First-principles data

Ag₂As₂SeS (space group Pc) by r2SCAN+D3(BJ) => electronic density of states near the Fermi level (within about 0.4 eV) 0.413 states/eV per atom